Within DFT-r2SCAN, tetragonal Y5RhZn4 in P4/mmm is found to have a real part of the dielectric constant at a wavelength of 633 nm of -0.73 and an imaginary dielectric function ε2(633 nm) of 14.
tetragonal La2Pt4Ga3Sn in P-4m2 was studied in DFT-r2SCAN, where its real part of the dielectric constant at a wavelength of 633 nm equals -5.8 and its imaginary dielectric function ε2(633 nm) equals 14.
orthorhombic LaYAu in Amm2 was studied in DFT-r2SCAN, where its real part of the dielectric constant at a wavelength of 633 nm equals -5.7 and its imaginary dielectric function ε2(633 nm) equals 19.
orthorhombic Sc5Al2Bi2 in Cmce was studied in DFT-r2SCAN, where its real part of the dielectric constant at a wavelength of 633 nm equals 2.0 and its imaginary dielectric function ε2(633 nm) equals 12.
monoclinic Y6SnTe5 in C2/m was studied in r²SCAN+rVV10, where its real part of the dielectric constant at a wavelength of 633 nm equals 5.0 and its imaginary dielectric function ε2(633 nm) equals 5.0.
Within r²SCAN+rVV10, tetragonal Ca4LaTe5 in I4/mmm is found to have a real part of the dielectric constant at a wavelength of 633 nm of 5.3 and an imaginary dielectric function ε2(633 nm) of 0.70.
tetragonal LaPdCuGe2 in I-4m2 was studied in DFT-r2SCAN, where its real part of the dielectric constant at a wavelength of 633 nm equals 0.14 and its imaginary dielectric function ε2(633 nm) equals 12.
tetragonal Ta4NiGa in P4/mcc was studied in DFT-r2SCAN, where its real part of the dielectric constant at a wavelength of 633 nm equals 6.5 and its imaginary dielectric function ε2(633 nm) equals 29.
Within DFT-r2SCAN, monoclinic NbRhPt4 in C2/m is found to have a real part of the dielectric constant at a wavelength of 633 nm of -1.1 and an imaginary dielectric function ε2(633 nm) of 33.
Within DFT-r2SCAN, hexagonal Ca5ZnPb3 in P6_3/mcm is found to have a real part of the dielectric constant at a wavelength of 633 nm of -0.49 and an imaginary dielectric function ε2(633 nm) of 18.
Within r²SCAN+rVV10, cubic La3ZnN in Pm-3m is found to have a real part of the dielectric constant at a wavelength of 633 nm of -7.8 and an imaginary dielectric function ε2(633 nm) of 18.
Within DFT-r2SCAN, Pt2CuAg in R-3m is found to have a real part of the dielectric constant at a wavelength of 633 nm of -9.8 and an imaginary dielectric function ε2(633 nm) of 16.
tetragonal CaRh2Sn2 in P4/nmm was studied in DFT-r2SCAN, where its real part of the dielectric constant at a wavelength of 633 nm equals -7.0 and its imaginary dielectric function ε2(633 nm) equals 11.
Within DFT-r2SCAN, orthorhombic Au3Al2 in Pnma is found to have a real part of the dielectric constant at a wavelength of 633 nm of -14 and an imaginary dielectric function ε2(633 nm) of 29.
monoclinic Ta3Nb2W4 in C2/m was studied in DFT-r2SCAN, where its real part of the dielectric constant at a wavelength of 633 nm equals -1.7 and its imaginary dielectric function ε2(633 nm) equals 22.
Within DFT-r2SCAN, Ag5Al2 in Immm is found to have a real part of the dielectric constant at a wavelength of 633 nm of -20 and an imaginary dielectric function ε2(633 nm) of 19.
Within DFT-r2SCAN, tetragonal Zr2C in P4_2/mnm is found to have a real part of the dielectric constant at a wavelength of 633 nm of 4.3 and an imaginary dielectric function ε2(633 nm) of 11.
Within DFT-r2SCAN, orthorhombic La3Rh4Sb4 in Immm is found to have a real part of the dielectric constant at a wavelength of 633 nm of 4.1 and an imaginary dielectric function ε2(633 nm) of 19.
orthorhombic BaGa2 in Imma was studied in DFT-r2SCAN, where its real part of the dielectric constant at a wavelength of 633 nm equals 7.5 and its imaginary dielectric function ε2(633 nm) equals 32.
tetragonal LaMnNiP2 in I-4m2 was studied in DFT-r2SCAN, where its real part of the dielectric constant at a wavelength of 633 nm equals 3.8 and its imaginary dielectric function ε2(633 nm) equals 17.
cubic ScNiRhSn in F-43m was studied in DFT-r2SCAN, where its real part of the dielectric constant at a wavelength of 633 nm equals 4.7 and its imaginary dielectric function ε2(633 nm) equals 14.
Within DFT-r2SCAN, orthorhombic NbCoPd in Cmcm is found to have a real part of the dielectric constant at a wavelength of 633 nm of 11 and an imaginary dielectric function ε2(633 nm) of 30.
Within DFT-r2SCAN, MoCrB in Pnma is found to have a real part of the dielectric constant at a wavelength of 633 nm of 3.2 and an imaginary dielectric function ε2(633 nm) of 24.
monoclinic Y2RhSb in P2_1/m was studied in DFT-r2SCAN, where its real part of the dielectric constant at a wavelength of 633 nm equals 3.5 and its imaginary dielectric function ε2(633 nm) equals 18.
Within r²SCAN+rVV10, tetragonal Ag2ZnSnTe4 in I-42m is found to have a real part of the dielectric constant at a wavelength of 633 nm of 8.9 and an imaginary dielectric function ε2(633 nm) of 3.9.
tetragonal YTi2Nb in P4/mmm was studied in DFT-r2SCAN, where its real part of the dielectric constant at a wavelength of 633 nm equals 1.4 and its imaginary dielectric function ε2(633 nm) equals 20.
Within DFT-r2SCAN, orthorhombic TlPbIrO4 in Imma is found to have a real part of the dielectric constant at a wavelength of 633 nm of 3.1 and an imaginary dielectric function ε2(633 nm) of 2.2.
Within DFT-r2SCAN, Cu14AlSi in Amm2 is found to have a real part of the dielectric constant at a wavelength of 633 nm of -18 and an imaginary dielectric function ε2(633 nm) of 14.
Within DFT-r2SCAN, orthorhombic Dy2Ni3Si5 in Ibam is found to have a real part of the dielectric constant at a wavelength of 633 nm of 3.8 and an imaginary dielectric function ε2(633 nm) of 18.
orthorhombic Sc2InAl5 in Amm2 was studied in DFT-r2SCAN, where its real part of the dielectric constant at a wavelength of 633 nm equals -2.3 and its imaginary dielectric function ε2(633 nm) equals 29.
Within DFT-r2SCAN, monoclinic Sr5Pd2Zn5 in C2/m is found to have a real part of the dielectric constant at a wavelength of 633 nm of -9.3 and an imaginary dielectric function ε2(633 nm) of 10.
Within DFT-r2SCAN, cubic La3Pd4Al4 in I-43m is found to have a real part of the dielectric constant at a wavelength of 633 nm of -4.4 and an imaginary dielectric function ε2(633 nm) of 18.